Simulation summary

r²SCAN gives pyrite-type FeSe2(110) (half a layer of Se termination above FeSe and Se, from the bulk band edges) an IP of 5.40 eV.

HSE predicts that the (10-11) surface of CsPb(CO3)F [P-6m2] (ending in F over Pb, from the bulk band edges) has an IP of 6.96 eV.

r²SCAN gives the (001) surface of Ag2MgSiSe3S [Cm] (ending in half a plane of Ag over 2 Se, from the bulk band edges) an IP of 5.05 eV.

r²SCAN+rVV10 gives the (100) surface of Ba4Si3Br2 [P21/c] (ending in Br over Br, from the bulk band edges) an IP of 3.88 eV.

HSE predicts that the (110) surface of Rb2Ag(SCN)3 [P21/c] (ending in Rb over N and N, from the bulk band edges) has an IP of 5.59 eV.

r²SCAN gives tetragonal ErLiO2(001) (O termination above LiEr, from the bulk band edges) (remark: 4f levels left out) an IP of 4.56 eV.

r²SCAN gives TaLuO4(112) [I41/a, tetragonal] (O termination above 2 O, O and Lu2Ta2, from the bulk band edges) an IP of 7.29 eV.

HSE gives Ta3LiO8(101) [P21/c, monoclinic] (8 O termination above LiTa3, from the bulk band edges) an IP of 9.95 eV.

r²SCAN+U predicts that alpha-MoNiO4(001) (2 O termination above Ni, 2 O (out of 3 O) and 2 Mo, from the bulk band edges) has an IP of 7.47 eV.

r²SCAN+rVV10 gives the (010) surface of C5H9CdClN2S3 [P-1] (ending in S over C, H, H and H, from the bulk band edges) an IP of 6.88 eV.

HSE predicts that the (101) surface of KTlBr4 [Pnna] (ending in Br over Tl, Br, Br, Br and K, from the bulk band edges) has an IP of 8.57 eV.

HSE predicts that the (101) surface of AgCuGa2Se4 [I-4] (ending in Se over Ga, from the bulk band edges) has an IP of 5.88 eV.

r²SCAN predicts that Cu2SiSe3(100) [Cmc21, orthorhombic] (CuSe termination above SiSe, from the bulk band edges) has an IP of 4.79 eV.

HSE gives Ti2MnO4(001) [I41/a, tetragonal] (2 O termination above 2 Ti, from the bulk band edges) an IP of 4.26 eV.

HSE gives SnLa2O5(100) [Pnma, orthorhombic] (2 O termination above LaSnO, from the bulk band edges) an IP of 5.91 eV.

r²SCAN+rVV10 predicts that CaBa2Te3(10-10) [P-3m1, trigonal] (BaTe termination above CaTe, from the bulk band edges) has an IP of 5.03 eV.

r²SCAN gives the (01-12) surface of CoAuS2 [R-3m] (ending in S over CoAu, from the bulk band edges) an IP of 5.64 eV.

r²SCAN+U gives 2H-FeAgO2(11-20) [P63/mmc, hexagonal] (FeAgO2 termination above FeAgO2, from the bulk band edges) an IP of 5.32 eV.

r²SCAN gives MnLa2BaS5(101) [I4/mcm, tetragonal] (La termination above S, from the bulk band edges) an IP of 4.09 eV.

r²SCAN+rVV10 predicts that the (110) surface of Ca5TeSe4 [I4/m] (ending in half a plane of CaTe over CaSe, from the bulk band edges) has an IP of 5.19 eV.

r²SCAN gives Nb8Li7O24(001) [P1, triclinic] (LiO termination above O, from the bulk band edges) an IP of 6.66 eV.

HSE predicts that ZrPbF6(001) [Cmme, orthorhombic] (Pb termination above 4 F, from the bulk band edges) has an IP of 6.89 eV.

r²SCAN gives Al4CdO7(111) [C2/c, monoclinic] (O termination above Cd, Al and O, from the bulk band edges) an IP of 7.57 eV.

HSE predicts that Ta6Mg3O11(0001) [P-3m1, trigonal] (Mg termination above 3 O, from the bulk band edges) has an IP of 3.74 eV.